Formula	Space group	Functional	Result	measured
γ-Ca2GeO4	-	hybrid DFT (HSE06)	calculated least direct gap 5.57 eV; calculated band gap with spin-orbit coupling 5.46 eV; density 3.54 g/cm³; energy above competing phases -44 meV/atom	density 3.53 g/cm³ (γ, olivine type)
La3RhO7	Cmcm	hybrid DFT (HSE06)	calculated least direct gap 1.24 eV; calculated band gap with spin-orbit coupling 0.99 eV	-
Be2Ge3O8	Pmn21	hybrid DFT (HSE06)	calculated least direct gap 4.04 eV	-
NaCoPtO4	Pmmn	hybrid DFT (HSE06)	calculated least direct gap 3.53 eV	-